Q: What does DFT-LDA give for Cu3Ni (space group I4/mmm)?
A: The mean density of states in a window of roughly ±0.2 eV centred on E_F is 0.432 states/eV per atom and the mean Fermi speed is 5.742 10⁵ m/s.

Task: estimate the DFT (PBEsol) result for thortveitite-type indium germanate.
Answer: heat of formation -1.68 eV/atom

Q: What does PBEsol+DMFT give for Ca2RhPt3 (space group R-3m) (under +4.5% shear between [1-100] and [0001])?
A: The calculated band gap is 0.00 eV.

Q: What does r2SCAN meta-GGA give for Fe2Co (space group Fd-3m) (remark: doubtful; without LO-TO splitting)?
A: The highest optical phonon frequency at Γ is 490 cm^-1.

Task: estimate the PET-OMAD-S (machine-learned potential) result for LiZnSn (space group F-43m).
Answer: mean atomic volume 18.6 Å^3/atom

Task: estimate the DFT (PBEsol) result for 4H-germanium (-1.6% strain applied along the [11-20] axis).
Answer: lowest optical phonon frequency at Γ (imaginary shown as negative) 46.10 cm^-1

Task: estimate the r²SCAN+D4 result for SrGaB2O6 (space group R-3) (+1% biaxial strain in the (0001) plane).
Answer: mean atomic volume 11.3 Å^3/atom

Q: What does HSE06 hybrid DFT give for zinc selenide (space group P42/mnm)?
A: The calculated direct gap E_g,dir is 2.547 eV.
In experiments on ZnSe (F-43m), the band gap is 2.8 eV (0 K).

Q: What does PET-MAD-S 1.6 (machine-learned potential) give for GaAl2B2P5 (space group R3m)?
A: The elastic stiffness c44 is 60.48 GPa, the ν (Hill average) is 0.229, the empirically estimated Vickers hardness is 10.36 GPa, the longitudinal wave velocity of the polycrystalline aggregate is 8.104 km s⁻¹, the transverse sound velocity v_t of the polycrystalline aggregate is 4.806 km s⁻¹ and the θ_D from elastic constants is 619.0 K.

Q: What does vdW-DF3-opt1 give for YPd2Cd (space group P63/mmc) (at 9 GPa)?
A: The mean atomic volume is 18.3 Å^3/atom.

Q: What does HSE06 hybrid DFT give for Ca2H2O2ClBr (space group P3m1)?
A: The mean atomic volume is 16.9 Å^3/atom.

Task: estimate the r²SCAN+SOC result for Pb4GeSn3 (space group Cmm2).
Answer: mean atomic volume 36.9 Å^3/atom

Task: estimate the DFT-LDA result for Ta3Nb5Pt2 (space group Amm2) (under +3.6% shear between [010] and [100]).
Answer: calculated band gap 0.00 eV

Task: estimate the HSE06 hybrid DFT result for TaVIr2O8 (space group Immm) ((001)-plane biaxial strain: -1%).
Answer: total magnetic moment per atom 0.00 Bohr magnetons per atom

Task: estimate the PBEsol+D3 result for SrBeSi2As4 (space group I-4) (remark: doubtful: it relaxed to a cell whose proportions differ from the given one's by over 8%).
Answer: mean atomic volume 21.4 Å^3/atom

Q: What does HISS give for MnPt2Ni2 (space group C2/m) (remark: doubtful)?
A: The mean atomic volume is 14.2 Å^3/atom.

Q: What does PBEsol+D3 give for SiNH6F (space group R3m)?
A: The lowest optical phonon frequency at Γ (imaginary shown as negative) is -251.4 cm^-1.

Task: estimate the BEEF-vdW result for SrMg4Sc (space group F-43m).
Answer: mean density of states in a window of roughly ±0.2 eV centred on E_F 0.863 states/eV per atom, Voigt–Reuss–Hill shear modulus 19.01 GPa, modulus of elasticity (Hill average) 48.00 GPa, elastic stiffness c11 50.63 GPa, elastic stiffness c12 25.18 GPa and elastic stiffness c44 24.89 GPa

Task: estimate the DFT (PBEsol) result for YLuO2H2 (space group P-4m2) (fixed LaYO2H2 cell).
Answer: calculated band gap 3.19 eV

Task: estimate the r2SCAN meta-GGA result for Na2LiP (space group P63/mmc).
Answer: mean atomic volume 19.9 Å^3/atom

Q: What does r2SCAN meta-GGA give for Zr3HfSi4 (space group Pm)?
A: The heat of formation is -0.95 eV/atom.

Task: estimate the r²SCAN+rVV10 result for KRbLaYTe4 (space group P2/m).
Answer: mean atomic volume 37.9 Å^3/atom

Task: estimate the HSE06 hybrid DFT result for KErTe2 (space group R-3m).
Answer: maximum spin magnetic moment on a single atom 3.013 Bohr magnetons

Q: What does r²SCAN+rVV10 give for SrLa2S2F4 (space group I4/mmm) ((001)-plane biaxial strain: -0.5%)?
A: The mean atomic volume is 17.8 Å^3/atom.

Q: What does DFT (PBEsol) give for Pb2CdS3 (space group Immm)?
A: The lowest optical phonon frequency at Γ (imaginary shown as negative) is 23.91 cm^-1.

Task: estimate the PET-OMat-S (machine-learned potential) result for Ag2CdZrTe4 (space group I-42m) (remark: without LO-TO splitting).
Answer: highest optical phonon frequency at Γ 211 cm^-1

Q: What does r2SCAN meta-GGA give for tungsten monohydride (space group P63/mmc) (remark: without LO-TO splitting)?
A: The highest optical phonon frequency at Γ is 1047 cm^-1.

Task: estimate the DFT (PBEsol) result for Hg5S3Se2 (space group R3m).
Answer: heat of formation -0.20 eV/atom

Task: estimate the DFT-LDA result for HfRuI6 (space group P-31m) (-0.75% biaxial strain in the (0001) plane).
Answer: calculated band gap 1.04 eV

Task: estimate the r²SCAN+D3(BJ) result for C2H3AgClN (space group P21/m) (at 3 GPa).
Answer: length of lattice vector a 3.561 Å, b-axis length 5.818 Å, lattice parameter c 8.958 Å, density 3.323 g/cm^3, mean NN distance 1.382 Å and smallest first-neighbour distance of chlorine 2.373 Å

Task: estimate the SevenNet-l3i5 (machine-learned potential) result for Rb2InScS4 (space group P2/m).
Answer: heat of formation -1.29 eV/atom

Task: estimate the HSE06 hybrid DFT result for NaCuS (space group P63/mmc).
Answer: mean atomic volume 18.0 Å^3/atom